DFT results

[HSE06] silicon-I, platinum–selenium complex (Pt_Si–Se_Si), charge 0, spin 1, about C3v symmetry, nucleus: Se with 3 Si at 2.42 Å and 1 Pt at 2.50 Å, part of the defect, 2.5 Å from the atom with the most spin (remark: the ground state is unsure; sensitive to the k-mesh; rough, as it's sensitive to the k-mesh; the isotropic part lacks core polarization; in a test radical the isotropic part was over 25% off the all-electron value): ⁷⁷Se A-tensor principal component of least magnitude = -30.3 MHz, principal ⁷⁷Se hyperfine coupling constant (second largest in magnitude) = -30.3 MHz, principal ⁷⁷Se hyperfine coupling constant (largest in magnitude) = -39.2 MHz